DFT results

| Formula | Symmetry | Method | Remark | Heat of formation [eV atom⁻¹] |
|---|---|---|---|---|
| Cr2Hf2C3 | R3m | SevenNet-l3i5 (machine-learned potential) | doubtful: it relaxed to a cell whose proportions differ from the given one's by over 8% | -0.44 |